## ZrTi2CuN (P4/mmm)
r²SCAN results
4d-projected electron count per Zr site in the occupied bands: 3.0
Zr 4d-band center vs. EF (occupied states): -2.13 eV
3d-projected electron count per Ti site in the occupied bands: 2.8
Ti 3d-band center vs. EF (occupied states): -1.75 eV
3d-projected electron count per Cu site in the occupied bands: 9.6
Cu 3d-band center vs. EF (occupied states): -2.98 eV

## monoclinic HfY2K2Te6 (C2/m)
r2SCAN+rVV10 results
3p-projected electron count per K site in the occupied bands: 6.0
occupied K 3p band center relative to the valence band maximum: -14.12 eV
4d-projected electron count per Y site in the occupied bands: 1.8
5d-projected electron count per Hf site in the occupied bands: 2.6
5s-projected electron count per Te site in the occupied bands: 1.7
occupied Te 5s band center relative to the valence band maximum: -10.48 eV

## orthorhombic AuY6Te2 (Pnma)
r2SCAN+rVV10 results
4d-projected electron count per Y site in the occupied bands: 2.1
Y 4d-band center vs. EF (occupied states): -1.74 eV
5d-projected electron count per Au site in the occupied bands: 9.5
Au 5d-band center vs. EF (occupied states): -5.16 eV
5s-projected electron count per Te site in the occupied bands: 1.6
Te 5s-band center vs. EF (occupied states): -12.53 eV

## Cs2Pb3S4 (C2/c)
r2SCAN+rVV10 results
5p-projected electron count per Cs site in the occupied bands: 6.0
occupied Cs 5p band center relative to the valence band maximum: -8.49 eV
6s-projected electron count per Pb site in the occupied bands: 1.9
occupied Pb 6s band center relative to the valence band maximum: -7.07 eV
6p-projected electron count per Pb site in the occupied bands: 1.7
3p-projected electron count per S site in the occupied bands: 4.8

## Y6TeSe5 (C2/m)
r2SCAN+rVV10 results
4d-projected electron count per Y site in the occupied bands: 2.2
5s-projected electron count per Te site in the occupied bands: 1.6
Te 5s-band center vs. EF (occupied states): -13.02 eV
5p-projected electron count per Te site in the occupied bands: 4.6
Te 5p-band center vs. EF (occupied states): -4.55 eV
4p-projected electron count per Se site in the occupied bands: 4.6

## monoclinic InBa2F8 (C2/m)
r²SCAN results
5p-projected electron count per Ba site in the occupied bands: 5.9
occupied Ba 5p band center relative to the valence band maximum: -8.43 eV
5s-projected electron count per In site in the occupied bands: 0.4
occupied In 5s band center relative to the valence band maximum: -4.33 eV
5p-projected electron count per In site in the occupied bands: 0.5
occupied In 5p band center relative to the valence band maximum: -2.99 eV

## rhombohedral Ba2TlKI6 (R3)
r2SCAN+rVV10 results
3p-projected electron count per K site in the occupied bands: 6.0
occupied K 3p band center relative to the valence band maximum: -12.70 eV
6s-projected electron count per Tl site in the occupied bands: 2.0
occupied Tl 6s band center relative to the valence band maximum: -3.56 eV
6p-projected electron count per Tl site in the occupied bands: 0.9
5p-projected electron count per Ba site in the occupied bands: 6.0

## tetragonal In2YCa (P4/mmm)
r²SCAN results
4d-projected electron count per Y site in the occupied bands: 2.1
Y 4d-band center vs. EF (occupied states): -1.98 eV
5s-projected electron count per In site in the occupied bands: 1.3
In 5s-band center vs. EF (occupied states): -5.59 eV
5p-projected electron count per In site in the occupied bands: 2.5
In 5p-band center vs. EF (occupied states): -1.89 eV

## monoclinic VScSbO6 (C2/c)
r2SCAN+U results
5p-projected electron count per Sb site in the occupied bands: 1.0
occupied Sb 5p band center relative to the valence band maximum: -5.77 eV
2p-projected electron count per O site in the occupied bands: 5.0
occupied O 2p band center relative to the valence band maximum: -3.54 eV

## trigonal NiRbCs2Br6 (P-3m1)
r2SCAN+U+rVV10 results
5p-projected electron count per Cs site in the occupied bands: 6.0
Cs 5p-band center vs. EF (occupied states): -6.85 eV
4p-projected electron count per Rb site in the occupied bands: 6.0
Rb 4p-band center vs. EF (occupied states): -9.62 eV
3d-projected electron count per Ni site in the occupied bands: 8.3
Ni 3d-band center vs. EF (occupied states): -3.47 eV

## CaYRh4Sn2 (P-6m2)
r²SCAN results
5p-projected electron count per Sn site in the occupied bands: 2.7
Sn 5p-band center vs. EF (occupied states): -3.38 eV

## orthorhombic Zn2AuY6 (Immm)
r²SCAN results
4d-projected electron count per Y site in the occupied bands: 2.2
Y 4d-band center vs. EF (occupied states): -1.26 eV
5d-projected electron count per Au site in the occupied bands: 9.5
Au 5d-band center vs. EF (occupied states): -4.83 eV
3d-projected electron count per Zn site in the occupied bands: 9.9
Zn 3d-band center vs. EF (occupied states): -7.18 eV

## orthorhombic CoScGe (Pnma)
r²SCAN results
3d-projected electron count per Sc site in the occupied bands: 1.9
Sc 3d-band center vs. EF (occupied states): -2.14 eV
3d-projected electron count per Co site in the occupied bands: 7.9
Co 3d-band center vs. EF (occupied states): -1.96 eV
4s-projected electron count per Ge site in the occupied bands: 1.4
Ge 4s-band center vs. EF (occupied states): -9.32 eV

## orthorhombic Cu2Y2Ge3 (Cmcm)
r²SCAN results
4p-projected electron count per Ge site in the occupied bands: 3.1
Ge 4p-band center vs. EF (occupied states): -3.57 eV

## triclinic GaTeSe2 (P1)
r2SCAN+rVV10 results
4s-projected electron count per Ga site in the occupied bands: 1.1
occupied Ga 4s band center relative to the valence band maximum: -7.92 eV
4p-projected electron count per Ga site in the occupied bands: 1.7
5s-projected electron count per Te site in the occupied bands: 1.9
occupied Te 5s band center relative to the valence band maximum: -11.24 eV
5p-projected electron count per Te site in the occupied bands: 3.8

## cubic Zn4P6ON12 (I-43m)
r²SCAN results
3d-projected electron count per Zn site in the occupied bands: 10
occupied Zn 3d band center relative to the valence band maximum: -5.11 eV
3p-projected electron count per P site in the occupied bands: 1.4
occupied P 3p band center relative to the valence band maximum: -6.69 eV
2p-projected electron count per O site in the occupied bands: 5.3
occupied O 2p band center relative to the valence band maximum: -3.12 eV

## trigonal VSnInBr6 (P312)
r2SCAN+U+rVV10 results
3d-projected electron count per V site in the occupied bands: 3.6
occupied V 3d band center relative to the valence band maximum: -1.50 eV
4p-projected electron count per Br site in the occupied bands: 5.4
occupied Br 4p band center relative to the valence band maximum: -3.16 eV

## trigonal V8Ta3Ti (P3m1)
r²SCAN results
3d-projected electron count per Ti site in the occupied bands: 2.8
Ti 3d-band center vs. EF (occupied states): -0.91 eV
5d-projected electron count per Ta site in the occupied bands: 4.1
Ta 5d-band center vs. EF (occupied states): -1.46 eV
3d-projected electron count per V site in the occupied bands: 4.0
V 3d-band center vs. EF (occupied states): -1.22 eV

## cubic SnCoHfLi (F-43m)
r²SCAN results
5p-projected electron count per Sn site in the occupied bands: 3.3
occupied Sn 5p band center relative to the valence band maximum: -3.00 eV

## Am3O4Br (Cmcm)
r²SCAN results
6d-projected electron count per Am site in the occupied bands: 1.2
occupied Am 6d band center relative to the valence band maximum: -4.34 eV
5f-projected electron count per Am site in the occupied bands: 6.3
occupied Am 5f band center relative to the valence band maximum: -0.74 eV
2p-projected electron count per O site in the occupied bands: 4.7
occupied O 2p band center relative to the valence band maximum: -3.90 eV

## Ti2IrPdCu2Al2 (P-4m2)
r²SCAN results
3d-projected electron count per Ti site in the occupied bands: 2.9
Ti 3d-band center vs. EF (occupied states): -2.31 eV
5d-projected electron count per Ir site in the occupied bands: 8.1
Ir 5d-band center vs. EF (occupied states): -3.50 eV
4d-projected electron count per Pd site in the occupied bands: 9.2
Pd 4d-band center vs. EF (occupied states): -4.14 eV

## monoclinic C3H6NNaO4 (P21/c)
r2SCAN+rVV10 results
2p-projected electron count per C site in the occupied bands: 2.5
occupied C 2p band center relative to the valence band maximum: -4.75 eV
2p-projected electron count per O site in the occupied bands: 4.8
occupied O 2p band center relative to the valence band maximum: -3.39 eV
2p-projected electron count per N site in the occupied bands: 3.2
occupied N 2p band center relative to the valence band maximum: -3.70 eV

## rhombohedral Bi2SbAs (R3m)
r2SCAN+rVV10 results
5p-projected electron count per Sb site in the occupied bands: 3.3
Sb 5p-band center vs. EF (occupied states): -2.61 eV
4s-projected electron count per As site in the occupied bands: 1.8
As 4s-band center vs. EF (occupied states): -10.85 eV
4p-projected electron count per As site in the occupied bands: 3.5
As 4p-band center vs. EF (occupied states): -3.11 eV

## tetragonal Ga5CoSc (P4/mmm)
r²SCAN results
4p-projected electron count per Ga site in the occupied bands: 2.1
Ga 4p-band center vs. EF (occupied states): -4.02 eV

## trigonal PuMn2Sr3O9 (P-3m1)
r2SCAN+U results
3d-projected electron count per Mn site in the occupied bands: 4.8
occupied Mn 3d band center relative to the valence band maximum: -4.53 eV
6d-projected electron count per Pu site in the occupied bands: 1.6
occupied Pu 6d band center relative to the valence band maximum: -3.97 eV
5f-projected electron count per Pu site in the occupied bands: 4.8
occupied Pu 5f band center relative to the valence band maximum: -1.76 eV

## hexagonal SnV4C2Sb (P-6m2)
r²SCAN results
2p-projected electron count per C site in the occupied bands: 3.4
C 2p-band center vs. EF (occupied states): -4.44 eV
5s-projected electron count per Sb site in the occupied bands: 1.6
Sb 5s-band center vs. EF (occupied states): -10.17 eV
5p-projected electron count per Sb site in the occupied bands: 3.5
Sb 5p-band center vs. EF (occupied states): -4.27 eV

## tetragonal Ni2LaP2 (P4/nmm)
r²SCAN results
5d-projected electron count per La site in the occupied bands: 2.4
4f-projected electron count per La site in the occupied bands: 0.2
La 4f-band center vs. EF (occupied states): -2.23 eV
3d-projected electron count per Ni site in the occupied bands: 8.8
Ni 3d-band center vs. EF (occupied states): -2.31 eV
3p-projected electron count per P site in the occupied bands: 3.7

## tetragonal BiSn4Sr3 (I4/mcm)
r²SCAN results
5s-projected electron count per Sn site in the occupied bands: 1.6
Sn 5s-band center vs. EF (occupied states): -6.89 eV
5p-projected electron count per Sn site in the occupied bands: 3.0
6s-projected electron count per Bi site in the occupied bands: 1.8
Bi 6s-band center vs. EF (occupied states): -10.02 eV
6p-projected electron count per Bi site in the occupied bands: 4.5

## tetragonal GaIrNi2 (P4/mmm)
r²SCAN results
3d-projected electron count per Ni site in the occupied bands: 8.8
Ni 3d-band center vs. EF (occupied states): -1.86 eV
5d-projected electron count per Ir site in the occupied bands: 8.1
Ir 5d-band center vs. EF (occupied states): -3.09 eV
4s-projected electron count per Ga site in the occupied bands: 1.2
Ga 4s-band center vs. EF (occupied states): -7.83 eV

## orthorhombic Al5Cu3Sr (Cmcm)
r²SCAN results
3d-projected electron count per Cu site in the occupied bands: 9.7
Cu 3d-band center vs. EF (occupied states): -3.88 eV
3p-projected electron count per Al site in the occupied bands: 2.5
Al 3p-band center vs. EF (occupied states): -3.48 eV

## cubic SnFeW (F-43m)
r²SCAN results
5p-projected electron count per Sn site in the occupied bands: 3.0
occupied Sn 5p band center relative to the valence band maximum: -3.27 eV

## BaCu2SnSe3S (P1)
r2SCAN+rVV10 results
5p-projected electron count per Sn site in the occupied bands: 2.1
4p-projected electron count per Se site in the occupied bands: 4.8
occupied Se 4p band center relative to the valence band maximum: -2.91 eV
3p-projected electron count per S site in the occupied bands: 4.9
occupied S 3p band center relative to the valence band maximum: -3.73 eV